compound  system  method  remark  result
TiN(100) (clean surface)  reaction Ru(tmm)(CO)3 → Ru(tmm)(CO)2* + CO* (Ru(tmm)(CO)3 = tricarbonyl(trimethylenemethane)ruthenium) at a full inhibitor layer of phenylphosphonic acid (bound by PhPO3H2 → PC6H6O3* + ½ H2; 4.5 per nm²), lateral cell area 1.78 nm², under 10 Pa of gas  transition-state theory on optB88-vdW//r²SCAN+rVV10  not checked against measurements; from a constrained structure, not a true saddle; its electronic state is in doubt; with estimated vibrations  Arrhenius activation energy of the reaction from the adsorbed state at 250 °C 4.42 eV; log k (base 10, k in s⁻¹) for the surface reaction from the adsorbed state at 250 °C -31.3
bare W(110) surface  reaction MoO2(acac)2 → C10H13MoO6* + H* (by C-H scission; MoO2(acac)2 = bis(acetylacetonato)dioxomolybdenum) at a full inhibitor layer of butanethiol (bound by BuSH → C4H9S* + ½ H2; 6.1 per nm²), less one molecule per cell,, lateral cell area 1.48 nm², under 10 Pa of gas  transition-state theory on r²SCAN+rVV10  not checked against measurements; an unconfirmed saddle; the reference layer relaxed to a lower form; with estimated vibrations  Arrhenius activation energy of the reaction from the adsorbed state at 250 °C 1.34 eV; log10 of the first-order pre-exponential factor for reaction of the adsorbed species in s⁻¹ at 250 °C 8.8; log k (base 10, k in s⁻¹) for the surface reaction from the adsorbed state at 250 °C -4.2; log10 of the backward rate constant (s⁻¹) at 250 °C 7.7; log10 of the fraction of impinging molecules that react at 250 °C -14.9
bare Cu(111) surface  reaction Ru(chd)(CO)3 → Ru(chd)(CO)2* + CO* (Ru(chd)(CO)3 = tricarbonyl(1,3-cyclohexadiene)ruthenium) at a full inhibitor layer of acetylacetone (enol) (bound by Hacac → C5H7O2* + ½ H2; 2.7 per nm²), lateral cell area 1.48 nm², under 10 Pa of gas  transition-state theory on rev-vdW-DF2//r²SCAN+rVV10  not checked against measurements; an unconfirmed saddle; the inhibitors move aside, over an unknown barrier; with estimated vibrations  Arrhenius activation energy of the reaction from the adsorbed state at 250 °C 0.97 eV; log k (base 10, k in s⁻¹) for the surface reaction from the adsorbed state at 250 °C 3.2; log10 of the backward rate constant (s⁻¹) at 250 °C -1.8; log10 of the fraction of impinging molecules that react at 250 °C -14.5
a-SiO₂ with a surface OH coverage of 4.1 per nm²  reaction [C2H3O2]* + CoCp(CO)2 → [C2H3O2]Co(C5H5)(CO)* + CO (CoCp(CO)2 = dicarbonyl(cyclopentadienyl)cobalt) at a full inhibitor layer of acetic acid (bound by AcOH + OH* → C2H3O2* + H2O; 3.4 per nm²), lateral cell area 1.45 nm², under 10 Pa of gas  transition-state theory on optB88-vdW//r²SCAN+rVV10  not checked against measurements; an unconfirmed saddle; one patch of a glass that a learned potential made; the slab has a lower form; with estimated vibrations  Arrhenius activation energy of the reaction from the adsorbed state at 250 °C 1.83 eV; log k (base 10, k in s⁻¹) for the surface reaction from the adsorbed state at 250 °C -4.8; log10 of the backward rate constant (s⁻¹) at 250 °C 11.8; log10 of the fraction of impinging molecules that react at 250 °C -15.9
a-HfO₂ with a surface OH coverage of 6.7 per nm²  reaction [C6H6N]* + HfCpCl3 → Cl* + [C6H6N]Hf(C5H5)Cl2 (HfCpCl3 = trichloro(cyclopentadienyl)hafnium) at a full inhibitor layer of aniline (bound by aniline + OH* → C6H6N* + H2O; 4.2 per nm²), less one molecule per cell,, lateral cell area 1.19 nm², under 10 Pa of gas  transition-state theory on optB88-vdW//r²SCAN+rVV10  not checked against measurements; from a constrained structure, not a true saddle; one patch of a glass that a learned potential made; with estimated vibrations  Arrhenius activation energy of the reaction from the adsorbed state at 250 °C 0.85 eV; log k (base 10, k in s⁻¹) for the surface reaction from the adsorbed state at 250 °C 3.8; log10 of the fraction of impinging molecules that react at 250 °C -5.9
bare Ru(0001) surface  reaction Mn(EtCp)2 → C14H17Mn* + H* (by C-H scission; Mn(EtCp)2 = bis(ethylcyclopentadienyl)manganese), lateral cell area 1.01 nm², under 10 Pa of gas  transition-state theory on rev-vdW-DF2//r²SCAN+rVV10  this method missed its lab check on sticking probabilities; crowded by its periodic images; the adsorbed molecule has a nearly broken bond  Arrhenius activation energy of the reaction from the adsorbed state at 250 °C 0.19 eV; log k (base 10, k in s⁻¹) for the surface reaction from the adsorbed state at 250 °C 11.2
amorphous Al2O3 with 7.2 OH per nm², carrying the product of O-H* + MoCp2H2 → O-MoH2(C5H5)* + CpH  reaction MoH2(C5H5)* + H2 → MoH3(C5H5)* + H* (with that H on an atom that held the fragment), lateral cell area 1.11 nm², under 10 Pa of gas  transition-state theory on ωB97M-V//r²SCAN+rVV10  not checked against measurements; one patch of a glass that a learned potential made; the slab has a lower form  Arrhenius activation energy of the reaction from the adsorbed state at 250 °C 1.17 eV; log k (base 10, k in s⁻¹) for the surface reaction from the adsorbed state at 250 °C -1.0; log10 of the backward rate constant (s⁻¹) at 250 °C 7.7; log10 of the forward turnover frequency in s⁻¹ at 250 °C, neglecting the reverse reaction -8.2
bare Mo(110) surface  reaction Mo(CO)6 → Mo(CO)5* + CO* at a full inhibitor layer of butyltrihydroxysilane (bound by Si(nBu)(OH)3 → SiC4H11O3* + ½ H2; 5.2 per nm²), less one molecule per cell,, lateral cell area 1.54 nm², under 10 Pa of gas  transition-state theory on r²SCAN+rVV10  not checked against measurements; from a constrained structure, not a true saddle; the reference layer relaxed to a lower form; with estimated vibrations  Arrhenius activation energy of the reaction from the adsorbed state at 250 °C 4.11 eV; log10 of the first-order pre-exponential factor for reaction of the adsorbed species in s⁻¹ at 250 °C 9.0; log k (base 10, k in s⁻¹) for the surface reaction from the adsorbed state at 250 °C -30.7; log10 of the fraction of impinging molecules that react at 250 °C -43.7
Si0.5Ge0.5(100), with OH on each dimer's Si and H on its Ge, on alternate sides of the row  reaction Ge-H* + RuO4 → Ge-(RuO4·H)*, 1.22 nm² cell, gas at 10 Pa  transition-state theory on optB88-vdW//r²SCAN+rVV10  r2SCAN+rVV10 missed its lab check on sticking probabilities; a lower, reacted state exists; an electron probably moves on adsorption; its electronic state is in doubt; one random arrangement of the alloy  Arrhenius activation energy of the reaction from the adsorbed state at 250 °C 0.08 eV; log k (base 10, k in s⁻¹) for the surface reaction from the adsorbed state at 250 °C 11.3
Si(100)-(2×1), with one H on each dimer atom, carrying the product of Si-H* + Mo(NMe2)4 → Si-Mo(NMe2)3* + HNMe2  reaction Mo(NMe2)3* + H2 → MoH(NMe2)2* + HNMe2, lateral cell area 1.18 nm², under 10 Pa of gas  transition-state theory on HSE06-D3(BJ)//r²SCAN+rVV10  not checked against measurements; a lower path may exist; the precursor's own reaction is doubtful  Arrhenius activation energy of the reaction from the adsorbed state at 250 °C 0.99 eV; log k (base 10, k in s⁻¹) for the surface reaction from the adsorbed state at 250 °C 4.2; log10 of the backward rate constant (s⁻¹) at 250 °C 6.4; log10 of the fraction of impinging molecules that react at 250 °C -11.4
disordered RuO₂ adlayer on Ru(0001) with surface OH coverage of 3.8 per nm² (model of native RuOx on Ru)  reaction O-H* + Ru(EtCp)2 → O-Ru(EtCp)* + EtCpH (Ru(EtCp)2 = bis(ethylcyclopentadienyl)ruthenium) at a full inhibitor layer of acetylacetone (enol) (bound by Hacac + OH* → C5H7O2* + H2O; 2.5 per nm²), lateral cell area 1.57 nm², under 10 Pa of gas  transition-state theory on optB88-vdW//r²SCAN+rVV10  not checked against measurements; its electronic state is in doubt; one patch of a glass that a learned potential made; with estimated vibrations  Arrhenius activation energy of the reaction from the adsorbed state at 250 °C 3.43 eV; log k (base 10, k in s⁻¹) for the surface reaction from the adsorbed state at 250 °C -20.4; log10 of the backward rate constant (s⁻¹) at 250 °C 7.8; log10 of the fraction of impinging molecules that react at 250 °C -24.2